Crystal  Case  Functional  Remark  Result
MeSH adsorbed on amorphous SiO2 with 4.1 Si-CH3 per nm²  coverage 0.69 per nm², intact  r²SCAN+rVV10  one small patch, and a learned potential made the glass  net Bader charge on the adsorbate 0.02 e; vacuum level shift on adsorption 0.20 eV
SiH2N(C(CH3)(NCH3))(CH3) on a (0001)-oriented Ru surface  -  rev-vdW-DF2  some starts fell apart, so it may be short-lived  net Bader charge on the adsorbate -0.19 e; work function change on adsorption (one adsorbate per 1.02 nm²) -1.27 eV; highest harmonic wavenumber of the adsorbate 3039 cm-1
clean monoclinic ZrO2(-111) substrate after N2H4 adsorption  molecular adsorption, coverage 0.75 nm⁻²  r²SCAN+rVV10  -  net Bader charge on the adsorbate 0.09 e; vacuum level shift on adsorption -0.90 eV
Si-terminated IrSi(011) with adsorbed cyclo[CH(SiCl2)CHCHCHCH] (axes b < a < c)  -  rev-vdW-DF2  -  net Bader charge on the adsorbate -0.89 e; work function change on adsorption (one adsorbate per 1.57 nm²) -0.19 eV; highest harmonic wavenumber of the adsorbate 3094 cm-1
SiCl2(ads) on Si-precovered Rh(111) with an Si areal density of 15.9 × 10^14 cm⁻²  A = 1.01 nm²  rev-vdW-DF2  -  net Bader charge on the adsorbate -0.04 e; work function change on adsorption 0.13 eV; highest harmonic wavenumber of the adsorbate 516 cm-1
CHCC/IrAl(110) with mixed Al/Ir termination  -  rev-vdW-DF2  -  net Bader charge on the adsorbate -1.36 e; work function change on adsorption (one adsorbate per 1.02 nm²) -0.16 eV; highest harmonic wavenumber of the adsorbate 3056 cm-1
CH3CH2C adsorbed at the Ni-terminated (100) face of δ-Ni2Si, with axes b < a < c  -  rev-vdW-DF2  -  net Bader charge on the adsorbate -0.92 e; work function change on adsorption (one adsorbate per 1.05 nm²) -0.56 eV; highest harmonic wavenumber of the adsorbate 3020 cm-1
W(CO)6 adsorbed at the bare (100) facet of TiN  molecular adsorption, coverage 0.86 nm⁻²  r²SCAN+rVV10  -  net Bader charge on the adsorbate -1.32 e; work function change on adsorption 1.07 eV
SiH2 adsorbed on fluorinated α-Al2O3(0001), with 15.3 bridging F per nm²  coverage 0.73 per nm², intact  r²SCAN+rVV10  at best metastable, as a reacted form is lower in r2SCAN+rVV10  net Bader charge on the adsorbate 0.02 e; vacuum level shift on adsorption 0.19 eV
AlH(CH3)2Cl/RhAl(110) with mixed Al/Rh termination  -  rev-vdW-DF2  a bond is so stretched that an adsorbate may be little more than its pieces; some starts fell apart, so it may be short-lived  net Bader charge on the adsorbate -0.01 e; work function change on adsorption (one adsorbate per 1.01 nm²) -0.12 eV; highest harmonic wavenumber of the adsorbate 3011 cm-1
AlCl3 adsorbed on bare amorphous HfO2  coverage 0.84 per nm², intact  r²SCAN+rVV10  one small patch, and a learned potential made the glass  net Bader charge on the adsorbate 0.09 e; vacuum level shift on adsorption 0.59 eV
ZnEt2 adsorbed on fluorinated bixbyite In2O3(111), with 10.1 F per nm²  molecular adsorption, coverage 0.56 nm⁻²  r²SCAN+rVV10  the gap nearly closes, so it's sensitive to the cell and method; one of several forms of this termination; at best metastable, as a reacted form is lower in r2SCAN+rVV10  net Bader charge on the adsorbate 0.79 e; vacuum level shift on adsorption -1.05 eV; magnitude of the adsorbate's Hirshfeld spin moment 0.99 μB
CH2C(CH)CH2 on the (111) surface of molybdenum  -  rev-vdW-DF2  -  net Bader charge on the adsorbate -1.26 e; work function change on adsorption (one adsorbate per 1.2 nm²) -0.14 eV; highest harmonic wavenumber of the adsorbate 3080 cm-1
atomic H adsorbed on Co/Si-terminated CoSi(100) precovered with 20.5 Co per nm²  A = 1.17 nm²  rev-vdW-DF2  -  net Bader charge on the adsorbate -0.29 e; work function change on adsorption -0.02 eV; highest harmonic wavenumber of the adsorbate 1176 cm-1
Si-terminated hexagonal MoSi2(10-11) with adsorbed SiHN(CH3)2  -  rev-vdW-DF2  -  net Bader charge on the adsorbate -0.35 e; work function change on adsorption (one adsorbate per 1.07 nm²) -0.83 eV; highest harmonic wavenumber of the adsorbate 3023 cm-1
atomic Si adsorbed on Al/Ni-terminated NiAl(110)  -  rev-vdW-DF2  -  net Bader charge on the adsorbate -0.34 e; work function change on adsorption (one adsorbate per 0.94 nm²) 0.03 eV; highest harmonic wavenumber of the adsorbate 260 cm-1
CoCp(CO) adsorbed on Al/Co-terminated CoAl(110)  -  rev-vdW-DF2  -  net Bader charge on the adsorbate -1.23 e; work function change on adsorption (one adsorbate per 0.91 nm²) -0.66 eV; highest harmonic wavenumber of the adsorbate 3152 cm-1
MeSH adsorbed on Co(0001), with a full layer of H in fcc hollows  molecular adsorption, coverage 1.19 nm⁻²  r²SCAN+rVV10  -  net Bader charge on the adsorbate 0.04 e; work function change on adsorption -0.31 eV; magnitude of the adsorbate's Hirshfeld spin moment 0.02 μB
CHCHCHCHC on the (111) surface of iridium  -  rev-vdW-DF2  -  net Bader charge on the adsorbate -0.50 e; work function change on adsorption (one adsorbate per 1.03 nm²) -0.93 eV; highest harmonic wavenumber of the adsorbate 3068 cm-1
atomic H adsorbed on bare Re(0001)  coverage 0.95 per nm²  r²SCAN+rVV10  -  net Bader charge on the adsorbate -0.39 e; work function change on adsorption -0.02 eV; magnitude of the adsorbate's Hirshfeld spin moment 0.00 μB
adsorbed CHCHNH2 on Si-terminated NiSi2(111)  -  rev-vdW-DF2  -  net Bader charge on the adsorbate -0.59 e; work function change on adsorption (one adsorbate per 1.15 nm²) -0.66 eV; highest harmonic wavenumber of the adsorbate 3564 cm-1
MeSH adsorbed on bare cubic TaN(100), distorted  coverage 0.65 per nm², intact  r²SCAN+rVV10  the thin slab distorts; the surface is metastable, as it has a lower form  net Bader charge on the adsorbate 0.01 e; work function change on adsorption -0.38 eV
HfF4 adsorbed at the bare (110) facet of RuO2  molecular adsorption, coverage 0.85 nm⁻²  r²SCAN+rVV10  the slab's magnetism is unchecked; the slab's magnetism is probably much exaggerated  net Bader charge on the adsorbate 0.01 e; work function change on adsorption 1.23 eV; magnitude of the adsorbate's Hirshfeld spin moment 0.05 μB
CH2C(C)CH on CsCl-type RuSi(110) terminated by both Ru and Si  -  rev-vdW-DF2  -  net Bader charge on the adsorbate -1.87 e; work function change on adsorption (one adsorbate per 0.97 nm²) -0.47 eV; highest harmonic wavenumber of the adsorbate 3126 cm-1